TaNbC2 (#187), -1.5% biaxial strain in the (0001) plane by GGA-PBE => strain perpendicular to the (0001) plane 0.547 %